When K2Li2HfSe4 (space group C2/m) is calculated with HSE06, the cell length a is 14.98 Å, the unit-cell parameter b is 4.032 Å, the lattice parameter c is 7.738 Å, the crystallographic density Dx is 4.443 g/cm³, the average distance from each atom to its closest neighbor is 2.689 Å and the β (conventional cell) is 110.3 deg. We ran r2SCAN on monoclinic Ba2LaNbO6 (space group C2/m) (+1.5% uniaxial strain along [010]) and found that its strain energy is 1.450 meV/atom and its axial stress under uniaxial loading (tensile positive) is 2.084 GPa. We ran MACE-MPA-0 (machine-learned potential) on monoclinic Mn3Cu5 (space group P2/m) and found that its K0 is 117 GPa. We ran r²SCAN+rVV10 on tetragonal Ca2Li2STeF2 (space group P4mm) and found that its crystallographic density Dx is 3.455 g/cm³, its average distance from each atom to its closest neighbor is 2.426 Å, its cell length a is 3.969 Å, its lattice parameter c is 8.898 Å and its mean distance between the calcium site and the 4 closest atoms is 2.350 Å. When monoclinic C5H8Cl8Nb2O5 (space group P2_1/c) is calculated with r²SCAN+D3(BJ)-ATM, the E_form is -1.06 eV per atom. When monoclinic Mg2SnGeO4 (space group Cm) is calculated with PBEsol, the calculated Eg^dir is 2.151 eV. We ran PBEsol on orthorhombic Ta5Rh (space group Cmmm) (+2% uniaxial strain along [100]) (remark: doubtful: the average over energy may be far from the value at the Fermi level itself, and can even change the other way) and found that its D(E) averaged from about 0.2 eV below to about 0.2 eV above EF is 0.699 states/eV per atom. We ran MACE-MPA-0 (machine-learned potential) on tetragonal W3Mo2Ru5 (space group P4/mmm) and found that its E_form is 0.05 eV per atom.